Simulation summary

We ran PBE0-D3(BJ)//ωB97X-D3(BJ) on gaseous Mo(N(CH3)2)3I and found that its E$_{T}$ − E$_{S}$ is 8.0 kJ/mol. When gaseous RuO(OOH)F3 is calculated with ωB97M-V//ωB97X-D3(BJ), the E$_{T}$ − E$_{S}$ is 19.4 kJ/mol.